Calculated properties

r2SCAN+U+rVV10 predicts that WSeF₂ (P31m) (remark: the magnetic order is undecided) has a net moment of 0.2 μB/atom.

r²SCAN gives CaFe2O4-type NaRu₂O₄ a bulk modulus of 174 GPa.